According to DFT (r2SCAN), Cs<sub>2</sub>BaZnF<sub>6</sub> (Fm-3m, cubic) has an energy separation between the two highest valence bands of 0.00 eV.
At the r2SCAN+rVV10 level, CH3LaO7S (P43) shows an energy separation between the two highest valence bands of 0.02 eV.
At the DFT (r2SCAN) level, K<sub>3</sub>AgF<sub>4</sub> (I4/mmm, tetragonal) shows an energy separation between the two highest valence bands of 0.05 eV.
According to r2SCAN+rVV10, Cs<sub>3</sub>Zr<sub>2</sub>I<sub>9</sub> (P6<sub>3</sub>/mmc, hexagonal) has an energy separation between the two highest valence bands of 0.00 eV.